First-principles data

Boltzmann equation in PET-MAD, on a structure that the potential relaxed and DFT didn't gives ordered Rb₀.₅Na₀.₅I in #166 (temperature: 200) a Tr(κL)/3 at 200 K (BTE, ML interatomic potential) of 0.95 W m⁻¹ K⁻¹, a lattice thermal conductivity (LTC) along the highest-LTC direction, MLFF-based BTE, 200 K of 1.39 W m⁻¹ K⁻¹, a LTC in the most thermally resistive direction at 200 K from the phonon Boltzmann equation with MLIP force constants of 0.73 W m⁻¹ K⁻¹, a κL,max/κL,min at 200 K (MLIP, BTE) of 1.91, an average isotopically pure lattice thermal conductivity at 200 K (BTE, machine-learning potential) of 0.95 W m⁻¹ K⁻¹ and an average fractional linewidth Γ/ω at T = 200 K from the phonon BTE with an ML potential of 6.7 %.